Simulation summary

compound; space group; case; method; remark; result
Si₂N₂O (disilicon dinitride oxide); -; primary knock-on silicon atom, sinoite structure, axes c < b < a, bonded to 3 N and 1 O, 200-atom cell at 0 K, kicked about 3° off the line of one of its bonds, away from that neighbour, 68° from pointing at a bonded neighbour, 81° from the c axis, on a line that passes 1.6 Å from the N atom 0.7 Å ahead, one trajectory after a recoil of 42.8 eV; r2SCAN molecular dynamics; -; "PKA kinetic energy at t = 36.58 fs 7.10 eV; PKA kinetic energy at t = 55.71 fs 0.49 eV; PKA kinetic energy at t = 83.59 fs 0.52 eV; PKA kinetic energy at t = 123.72 fs 0.36 eV; PKA kinetic energy at t = 184.6 fs 0.21 eV; PKA kinetic energy at t = 275.27 fs 0.04 eV"
alpha-alumina; R3̄c; Mo_Al defect, net spin 2 μB at charge +1 and 3 μB at charge 0; r²SCAN; this method missed its lab check; "(+/0) charge transition level above the VBM 2.74 eV; (+/0) charge transition level below the CBM 4.41 eV"
monoclinic hafnium oxide; -; (N_O–In_Hf) defect complex, charge -1, spin 1/2, on the O site with 3 Hf at a mean 2.08 Å, about C1 symmetry, nucleus: Hf with 6 O at 2.04 to 2.23 Å and 1 N at 2.10 Å, 2.1 Å from the atom with the most spin; r2SCAN on HSE06 geometries; this charge is never the stable one; Voronoi spin population of the atom -0.002 electrons
elementary step (CH₃)₂NNH₂* → N(CH₃)₂* + NH₂* on Rh(111) at an F precoverage of 9.9 nm⁻²; -; 1.01 nm² cell; rev-vdW-DF2; "this method missed its lab check on clean surfaces' barriers; the barrier may be too high, as the path starts above the reactants' lowest state"; "forward activation barrier from the adsorbed reactant 1.32 eV; transition-state energy relative to that on the clean surface, both referenced to the gas phase -0.46 eV"
aqueous oxidation of an edge SiH(OH)-Si linkage in an H-terminated 10-atom Si cluster that represents the (100) surface, by H₂O₂ in the presence of NH₃; -; 3 further explicit waters, etchant at 1 mol/L, its parts already together, multistep oxidation; r2SCAN-D4/SMD//B3LYP-D4; "this method missed its lab check; the change with temperature is unreliable"; common logarithm of the transition-state theory (TST) rate per bond per second with 1 molar pre-associated etchant at 80 °C 5.3
reactant complex of the gas-phase reaction Ru(cyclo[CHCHCHCHN])(EtCp) + C6H5OH → Ru(OC6H5)(cyclo[CHCHCHCHN]) + EtCpH; -; "singlet; second reactant: a molecular model of a phenolic hydroxyl; surface modeled: an oxidised carbon mask, or a resist; EtCpH: 1-ethylcyclopentadiene"; ωB97M-V//ωB97X-D3(BJ); not checked against measurements; enthalpy minus the summed enthalpies of the isolated reactants, all at 298 K -52.2 kJ/mol
GaN (gallium nitride); -; Sr_Ga defect, charge +1, spin 1, about Cs symmetry, nucleus: N with 4 Ga at 1.92 to 1.96 Å, 2.84 Å from the atom with the most spin, mean of 2 alike; DD-PBE0 on HSE06 geometries; -; "isotropic hyperfine parameter A_iso of ¹⁴N 2.11 MHz; dipolar hyperfine coupling T of ¹⁴N (A∥ = A_iso + 2T) 1.85 MHz; ¹⁴N nuclear quadrupole coupling constant 0.27 MHz; Voronoi spin population of the atom 0.066 electrons"
rhombohedral LaAlO3; R-3c; Gd on Al's site; HSE; -; 300 K emission peak width (FWHM) for capture of a CBM electron by the +1 charge state 0.76 eV
V_O with added N near the a-Al₂O₃/a-InGa₃Zn₂O₈ interface; -; 1.2 Å into the amorphous Al2O3 from interface 1; HISS; "one site in one model; a nearby site is lower; a lower state of another sort isn't counted; includes a wider rearrangement of the stack; a lower structure may be missing; the passivant doesn't stay bonded at the defect; not checked against measurements"; nitrogen binding energy (positive when bound, relative to the free atom) for EF at the top of the valence band of amorphous InGa₃Zn₂O₈ 7.59 eV
Zn₃MgSe₄; P4̄3m; Nᵢ defect, an ordered alloy; DD-RSH-CAM; -; "distance between N and its nearest neighbor Se in the +1 charge state 1.73 Å; distance between N and its nearest neighbor Se in the 0 charge state 1.83 Å; distance between N and its nearest neighbor Se in the -1 charge state 1.93 Å"
Zn-containing Σ7 (0001) CSL twist boundary in hcp Ru; -; 0.75 solute atoms per nm²; r²SCAN; this method missed its lab check; E_seg at the most stable site (reference: most stable site in bulk Ru, negative = bound) -0.67 eV
amorphous Ga-Zn mixed oxide with a molar Ga-to-Zn ratio of 1:2; -; "O atom (of a hydroxyl; neighbours Zn at 1.97 Å (which has 4 O), Zn at 2.07 Å (4 O), Zn at 2.08 Å (4 O); H at 0.973 Å; 0.97 Å from the defect) at interstitial H (charge +1; as a hydroxyl; nearest metals Zn at 2.5 Å, Zn at 2.5 Å, Zn at 2.5 Å, Zn at 2.8 Å and Zn at 2.8 Å)"; HSE06 ΔSCF on r2SCAN geometries; "a learned potential made the glass; without the cell's charged background, about 0.2 eV higher per unit of positive charge"; O 1s core-level binding energy shift relative to the O average in the defect-free film 2.37 eV
an extra Ni atom in amorphous GeSe; -; charge -1, Fermi level at mid-gap, mean over cells' lowest sites; r²SCAN; "not checked against measurements; a learned potential made the glass"; "E_sol (ref. bulk Ni) -0.05 eV; E_sol (ref. free Ni atom) -4.64 eV"
Ge (Fd-3m) with Zn on 0.781% of the Ge sites (3.4×10²⁰ cm⁻³); -; periodic array of neutral dopants, at the undoped r2SCAN lattice, no spin-orbit coupling, conduction band edge taken at L; LAK on r2SCAN geometries; not checked against measurements; "VBM energy of the doped crystal relative to the pristine VBM, after alignment at the host cores 0.144 eV; retained spectral weight at the valence band maximum (VBM) 87 %; percentage contribution of zinc to the valence band maximum (VBM) 3.6 %; doping-induced conduction band edge shift (aligned at the host cores) 0.040 eV; spectral weight retained by the conduction band edge 97 %; CBM weight on Zn 0.2 %"
the reaction AlH3(N(CH3)3)* → AlH3* + N(CH3)3* on Al/Ni-terminated NiAl(110) precovered with 2.4 dmap per nm²; -; 1.64 nm² cell, dmap: 1-dimethylamino-2-propoxide; harmonic transition-state theory on RPBE//rev-vdW-DF2; "the layer has a lower arrangement that the search missed; the barrier may be far too high, as the path may not begin at the reactant's lowest pose; may be too fast, as any rise to the separated fragments isn't counted"; "log10 kf(200 °C) in s⁻¹ -2.3; log10 kf(300 °C) in s⁻¹ 0.3; log10 kf(400 °C) in s⁻¹ 2.1"
amorphous In-Ga mixed oxide with a molar In-to-Ga ratio of 1:5; -; "In atom (neighbours O at 2.04, 2.09, 2.11, 2.13 and 2.24 Å; nearest metal Ga at 2.90 Å; 3.34 Å from the defect) at an O vacancy with one H 3.9 Å away (charge 0; as H on metal; the missing O was bonded to 1 In and 2 Ga; the metals nearest to the vacant site are Ga at 1.8 Å, In at 1.8 Å, Ga at 2.3 Å, In at 3.3 Å and Ga at 3.5 Å)"; LAK on r2SCAN geometries; "a learned potential made the glass; this form is never the stable one in HSE06"; "s-like net spin within the atom's PAW radius -0.002 electrons; p component of the local spin magnetization in the PAW sphere -0.002 electrons; d-projected spin population within the atomic PAW sphere 0.000 electrons"